Simulation summary

Compound, Space group, System, Functional, Remark, Dipolar ⁶³Cu hyperfine coupling A_dip (A∥ = A_iso + 2A_dip) [MHz]
α-quartz SiO2, P3221, "interstitial Cu, charge 0, spin 1/2, about C2 symmetry, nucleus: Cu with 2 O at 2.15 to 2.16 Å and 1 Si at 2.33 Å, part of the defect and with the most spin", PBEsol on HSE06 geometries, "transition-metal guests' couplings missed their lab check; this charge is never the stable one; the orbital term is left out, and may be large", 19.2